Simulation summary

Ta$_{i}$ in β-Si$_{3}$N$_{4}$ (M$_{tot}$ = 2 μ_B at q = +3, M$_{tot}$ = 3 μ_B at q = +2) was studied in HSE06 hybrid DFT (remark: such energies were too low in their lab check), where its photon energy of vertical emission on electron capture at charge +3, if radiative equals 4.62 eV, its Franck-Condon photoionization energy for electron release from charge +2 equals 5.55 eV, its vertical luminescence energy for valence-band hole capture, initial defect charge +2 equals 0.21 eV and its E$_{opt}$ (vertical), hole photoionization to the valence band from charge +3 equals 1.15 eV.

The (Ta$_{Hf}$–N$_{O}$) defect complex in monoclinic HfO$_{2}$ (4-coordinate O site, mean O–Hf bond length 2.20 Å, spin-only moments 0 μB (charge 0) and 1 μB (charge -1)) was studied in r2SCAN meta-GGA (remark: the host also self-traps holes; such energies were too low in their lab check), where its vertical luminescence energy for valence-band hole capture, initial defect charge -1 equals 3.56 eV.

Within r2SCAN meta-GGA, a complex of a Si vacancy defect and a vanadium-for-Si substitution in 4H-SiC (Si_h–Si_k site pair, M(q = -1) = 2 μ_B, M(q = -2) = 1 μ_B) (remark: the spin is unsure; such energies were too low in their lab check) is found to have a photon energy of vertical emission on electron capture at charge -1, if radiative of 0.33 eV, a Franck-Condon photoionization energy for electron release from charge -2 of 0.99 eV, a vertical luminescence energy for valence-band hole capture, initial defect charge -2 of 1.62 eV and an E$_{opt}$ (vertical), hole photoionization to the valence band from charge -1 of 2.28 eV.

Within r2SCAN meta-GGA, N$_{i}$ in monoclinic ZrO$_{2}$ (net magnetization 0 μB (q = +5), 1 μB (q = +4), metastable geometry for q = +5) (remark: one charge is never the lowest (negative U); an unsure charge correction; one charge would lose its carrier to a band; such energies were too low in their lab check) is found to have a photon energy of vertical emission on electron capture at charge +5, if radiative of 2.98 eV.

Within DD-r²SCAN, the (F$_{i}$–Li$_{Zn}$) defect complex in InGaZnO$_{4}$ (P2/m) (cation-ordered structure, total magnetic moment 3 μB for q = +1 and 2 μB for q = 0, metastable configuration at q = 0) (remark: the same atoms are lower as another defect; such values missed their lab check) is found to have a photon energy of vertical emission on electron capture at charge +1, if radiative of 1.73 eV and an E$_{opt}$ (vertical), hole photoionization to the valence band from charge +1 of 2.35 eV.

Ag on Al's site in wurtzite AlN (P63mc) (net spin 2 μB at charge 0 and 1 μB at charge -1) was studied in HSE06 hybrid DFT (remark: such energies were too low in their lab check), where its photon energy of vertical emission on electron capture at charge 0, if radiative equals 3.35 eV, its Franck-Condon photoionization energy for electron release from charge -1 equals 4.37 eV, its vertical luminescence energy for valence-band hole capture, initial defect charge -1 equals 1.22 eV and its E$_{opt}$ (vertical), hole photoionization to the valence band from charge 0 equals 2.24 eV.

Within HSE06 hybrid DFT, Fe on Ga's site next to interstitial H in β-Ga2O3 (C2/m) (on the Ga site with 6 O neighbours at a mean 2.00 Å, net spin 4 μB at charge +2 and 5 μB at charge +1) (remark: the pair isn't bound at some charges; such energies were too low in their lab check) is found to have a photon energy of vertical emission on electron capture at charge +2, if radiative of 2.66 eV.

The (Te$_{Si}$–Sn$_{Si}$) defect complex in diamond cubic Si (Fd-3m) (M$_{tot}$ = 1 μ_B at q = +1, M$_{tot}$ = 0 μ_B at q = 0) was studied in DD-r²SCAN (remark: depends on the cell's size; such values missed their lab check), where its photon energy of vertical emission on electron capture at charge +1, if radiative equals 0.14 eV, its Franck-Condon photoionization energy for electron release from charge 0 equals 0.17 eV, its vertical luminescence energy for valence-band hole capture, initial defect charge 0 equals 0.98 eV and its E$_{opt}$ (vertical), hole photoionization to the valence band from charge +1 equals 1.01 eV.